Calculated properties

| Formula | Symmetry | System | Method | Theoretical bandgap [eV] |
|---|---|---|---|---|
| BaLaCd2Zn2 | P-3m1 | cell parameters taken from BaLaAu2Zn2 | HSE | 0.00 |